transition-state theory on rev-vdW-DF2//r2SCAN+rVV10 (no better than guessing on published processes) gives the initial uptake of (cyclopentadienyl)trimethoxohafnium with no inhibitor on bare Cu(111) vs. a-HfO2 (6.7 OH/nm²) (precursor at 10 Pa) (remark: this method missed its lab check on sticking probabilities; first steps on ideal surfaces, not a film's selectivity; one patch of a glass that a learned potential made; the limits are for a further step that takes 1 s or no time; this approach missed its lab check on selectivity; uptake on HfO2 may be too high) a lower estimate of log10 of the relative uptake rate, Cu(111) vs. HfO2, at T = 150 °C of -7.9, a lower estimate of log10 of the relative uptake rate, Cu(111) vs. HfO2, at T = 250 °C of -10.0, a lower estimate of log10 of the relative uptake rate, Cu(111) vs. HfO2, at T = 350 °C of -11.2, an upper bound for the uptake rate on Cu(111) relative to that on HfO2, as log10, at 150 °C of -6.7, an upper bound for the uptake rate on Cu(111) relative to that on HfO2, as log10, at 250 °C of -7.0 and an upper bound for the uptake rate on Cu(111) relative to that on HfO2, as log10, at 350 °C of -7.0.